| compound | symmetry | system | method | remark | result |
|---|---|---|---|---|---|
| Hf2TaC2N | P3m1 | - | r2SCAN+SOC | - | near-Fermi-level density of states (DOS, window half-width ≈ 0.4 eV) 0.258 states/eV per atom |
| Al2Co3Mg | - | thin film exposing the (110) face, about 8 Å thick, with Tl for the outermost Al | LDA | - | near-Fermi-level density of states (DOS, window half-width ≈ 0.2 eV) 1.256 states/eV per atom; spin polarization near the Fermi level -53.47 %; largest single-site spin moment (m_max) 0.839 μ_B |
| In5PdZr | P4/mmm, #123 | Cu_Pd center, 1 in 4 | LDA | - | near-Fermi-level density of states (DOS, window half-width ≈ 0.4 eV) 0.508 states/eV per atom |
| SnPd2Se3 | P-3m1, #164 | (0001) facet, 15.0 Å film | HISS | - | theoretical band gap 0.00 eV |
| kagome-staircase V2Ni3O8 | - | Ru_V center, 1 in 4 | r²SCAN | - | substitution energy E_sub 6.60 eV |
| ZrMg14Ca | P4/mmm, #123 | neutral V_Mg center (site 1 of 5), 32-atom cell | HSE06 | - | near-Fermi-level density of states (DOS, window half-width ≈ 0.4 eV) 0.484 states/eV per atom |
| Al3CuPd2La3 | P31m, #157 | Zr_La center, 1 in 9 | HSE06 | doubtful: it includes the strain energy of another functional's geometry | substitution energy E_sub 0.67 eV |
| Cu2NiCo | C2/m, #12 | - | r²SCAN | - | V/N 11.2 A^3/atom |
| FeNaFr2Cl6 | Fm-3m, #225 | - | SCAN0 | - | theoretical width of the largest electronic gap close to E_F 4.165 eV; theoretical E_LUMO − E_HOMO 4.165 eV; largest single-site spin moment (m_max) 4.199 μ_B |
| LaRhPtAl2 | P4/nmm | (100) surface, 8.7 Å film | PBEsol | - | E_surf 1.54 J m⁻² |
| Nb4Ta2As3P3 | Imm2, #44 | - | mBEEF | - | near-Fermi-level density of states (DOS, window half-width ≈ 0.4 eV) 0.229 states/eV per atom |
| Cu3Na2FrP2 | R-3m, #166 | Cs_Fr center, 1 in 4 | DSH | - | theoretical width of the largest electronic gap close to E_F 1.704 eV; theoretical E_LUMO − E_HOMO 1.704 eV |
| ZnTi8Sb2 | P-1, #2 | neutral V_Ti center (site 2 of 4), 33-atom cell | HSE06 | doubtful: the average over energy may be far from the value at the Fermi level itself, and can even change the other way | near-Fermi-level density of states (DOS, window half-width ≈ 0.4 eV) 0.678 states/eV per atom |
| tetragonal TiSrO3 | - | Ba_Ti center, 1 in 8 | optB88-vdW | - | total magnetization of the cell 1.997 μ_B; largest single-site spin moment (m_max) 0.269 μ_B |
| ordered Cd0.6Hg0.4Se0.2Te0.8 | R3m, #160 | - | r²SCAN | doubtful: the gap is so narrow that the bands may be inverted | hole effective mass (harmonic mean over directions) 0.067 m0 |
| InSnI3 | Cmcm | Te substituting for I (site 2 of 2), 1 in 18 | MACE-MPA-0 (machine-learned potential) | - | substitution energy E_sub 0.99 eV |
| Mo2TaSi6 | C2/m, #12 | (100) facet, 5.9 Å film | vdW-DF3-opt1 | - | electron work function 5.07 eV |
| Sr3MnN3 | P63/m | (0001) surface, 5.2 Å film | vdW-DF | - | electron work function 1.36 eV |
| AgCu7 | I4/mmm | (100) surface, 9.1 Å film | vdW-DF3-opt2 | - | electron work function 4.74 eV |
| GaZnCa6 | I4/mmm, #139 | - | MACE-MPA-0 (machine-learned potential) | - | Voigt–Reuss–Hill shear modulus 15.25 GPa; Young's modulus (Voigt–Reuss–Hill average) 37.00 GPa; C11 39.84 GPa; C12 14.54 GPa; C13 14.24 GPa; C33 29.85 GPa |
| In3AsS2 | Immm, #71 | - | PET-MAD-S 1.6 (machine-learned potential) | - | lowest optical phonon frequency at Γ (imaginary shown as negative) 34.14 1/cm |
| In2Ag2Au3 | C2/m, #12 | (100) facet, 9.2 Å film | PET-MAD-S 1.6 (machine-learned potential) | doubtful: the cells may differ in a second way, such as a distortion that only some of them made, so their differences needn't come from the stated change | E_surf 0.81 J m⁻² |
| orthorhombic perovskite PbCsCl3 | - | - | PET-MAD-S 1.6 (machine-learned potential) | - | ΔE_f -1.79 eV per atom |
| Al2Zn3Si3N8 | Pm, #6 | O_N center (site 6 of 8), 1 in 16 | r²SCAN | - | near-Fermi-level density of states (DOS, window half-width ≈ 0.4 eV) 0.186 states/eV per atom |